Simulation summary

L21 AlMnCo₂(1 1 0) surface
functional: r2SCAN meta-GGA
E_surf: 2.4 J m⁻²

SiAs₂S₅ [P2/c]
functional: r2SCAN+rVV10
volume per atom: 26 Å³ per atom